First-principles data

Within PBEsol against the same structure, CsCl-type RuSi (compare: structure) is found to have a PBEsol energy relative to the lower-energy structure in its trial report of -11 meV/atom.
Within DFT-r2SCAN, N2 O1 Zr2 (space group Iba2) is found to have an E_hull (compound itself excluded from the hull) of -20 meV/atom and an E_coh of 7.17 eV atom⁻¹.
N2 Nb1 Zr1 (space group R3̄m) was studied in DFT-PBE, where its E_form equals -1.36 eV atom⁻¹.
Within DFT-r2SCAN, Ge2 N3 Na1 (space group Cmc2₁) is found to have a maximum eigenvalue of the hole effective-mass tensor of 6.06 m_0, a hole DOS mass of 8.09 m_0, a vertical energy spacing from the valence band edge to the next band below of 0.05 eV and a minimum splitting between the top two valence bands near the VBM of 0.00 eV.
Hg1 O6 Sb2 (space group P3̄1m) was studied in DFT-r2SCAN, where its E_form equals -1.28 eV atom⁻¹.
Within r2SCAN+rVV10, LaRhGe (space group Pmmn) is found to have an E_form of -0.94 eV atom⁻¹.
Within DFT-r2SCAN, Li3MgH5 (space group P4/mbm) is found to have an E_form of -0.30 eV atom⁻¹.
Ba3Tb8CdPd4O20 (space group I4) was studied in DFT-r2SCAN, where its E_form equals -2.83 eV atom⁻¹.